{"formula": "Ag5Rh", "sg": "P4/mmm", "xc": "r2SCAN", "ΔEf [eV per atom]": 0.11}
{"formula": "PdRuSc2", "sg": "P4/mmm", "xc": "rMS-RPBEl", "ΔEf [eV per atom]": -0.80}
{"formula": "In6P3AsSb2", "sg": "P3m1", "xc": "WC", "remark": "doubtful: it includes the strain energy of another functional's geometry", "ΔEf [eV per atom]": -0.12}
{"formula": "InScGe2O7", "sg": "C2", "xc": "r²SCAN+rVV10", "ΔEf [eV per atom]": -2.35}
{"formula": "Bi2Ga3CuSe2", "sg": "P-4m2", "xc": "r²SCAN+D4", "ΔEf [eV per atom]": -0.20}
{"formula": "In2RhZn", "sg": "P4/mmm", "xc": "LDA", "ΔEf [eV per atom]": -0.09}
{"formula": "Ba3P2Se8", "sg": "R-3m", "xc": "r²SCAN+D3(BJ)-ATM", "ΔEf [eV per atom]": -1.24}
{"formula": "ordered Mg0.25Cd0.75O", "sg": "P-43m", "xc": "r2SCAN", "ΔEf [eV per atom]": -1.57}
{"formula": "La2S2HF", "sg": "P-6m2", "xc": "RPA@r²SCAN", "ΔEf [eV per atom]": -2.58}
{"formula": "Mg3Rb2CsH9", "sg": "R3m", "xc": "PBEsol", "ΔEf [eV per atom]": -0.27}
{"formula": "Cs2Mg2PBi", "sg": "P4mm", "xc": "vdW-DF3-opt1", "remark": "doubtful: it includes the strain energy of another functional's geometry", "ΔEf [eV per atom]": -0.61}
{"formula": "Ag2RhMg3", "sg": "P4/mmm", "xc": "r2SCAN", "ΔEf [eV per atom]": -0.33}
{"formula": "ordered Ge0.9Si0.1", "sg": "R3m", "xc": "r2SCAN", "ΔEf [eV per atom]": 0.01}
{"formula": "Y6Si3Te2S", "sg": "C2/m", "xc": "MACE-MPA-0 (machine-learned potential)", "ΔEf [eV per atom]": -1.17}
{"formula": "CdPt4", "sg": "R-3m", "xc": "LDA", "ΔEf [eV per atom]": -0.06}
{"formula": "Ag2ZnGeS4", "sg": "Pc", "xc": "HSE06", "ΔEf [eV per atom]": -0.50, "experiment": "Ag2ZnGeS4 (phase not stated): formation enthalpy -449.2 kJ/mol (298 K)"}
{"formula": "Pd2SrP4", "sg": "I4/mmm", "xc": "HSE06", "remark": "doubtful: it includes the strain energy of another functional's geometry", "ΔEf [eV per atom]": -0.74}
{"formula": "ordered CaZnSe0.5S1.5", "sg": "C2", "xc": "PET-OMAD-S (machine-learned potential)", "ΔEf [eV per atom]": -1.30}
{"formula": "Hf2InN", "sg": "P63/mmc", "xc": "PET-OMat-S (machine-learned potential)", "ΔEf [eV per atom]": -1.05}
{"formula": "La4AsPBr4", "sg": "C2/m", "xc": "r²SCAN+D3(BJ)", "ΔEf [eV per atom]": -2.19}
{"formula": "Sc6AsP2S3", "sg": "C2/m", "xc": "HSE06", "ΔEf [eV per atom]": -1.90}
{"formula": "ZnBa2Ge", "sg": "Amm2", "xc": "PBEsol+D3(BJ)", "ΔEf [eV per atom]": -0.39}
{"formula": "sodalite-type Al6Sr4O12Te", "xc": "MACE-MPA-0 (machine-learned potential)", "ΔEf [eV per atom]": -3.11}
{"formula": "PtTeBr2", "sg": "P21/m", "xc": "rVV10", "ΔEf [eV per atom]": -0.53}
{"formula": "Ru2CaGe2", "sg": "I4/mmm", "xc": "HSE06", "ΔEf [eV per atom]": -0.61}
{"formula": "FeMn2V3", "sg": "P4/mmm", "xc": "LDA", "remark": "doubtful: it includes the strain energy of another functional's geometry", "ΔEf [eV per atom]": -0.29}
{"formula": "Ir2TaSc", "sg": "Cmmm", "xc": "MACE-MPA-0 (machine-learned potential)", "ΔEf [eV per atom]": -0.73}
{"formula": "In2Al5P4As3", "sg": "R3m", "xc": "HSE06", "ΔEf [eV per atom]": -0.55}
{"formula": "RbCs2TeH", "sg": "P4/mmm", "xc": "MACE-MPA-0 (machine-learned potential)", "ΔEf [eV per atom]": -0.68}
{"formula": "InLaY2O", "sg": "P4/mmm", "xc": "r2SCAN", "ΔEf [eV per atom]": -1.56}
{"formula": "AuBaO2", "sg": "C2/m", "xc": "HSE06", "ΔEf [eV per atom]": -1.49}
{"formula": "Pt2HfO6", "sg": "P-31m", "xc": "r2SCAN", "ΔEf [eV per atom]": -1.61}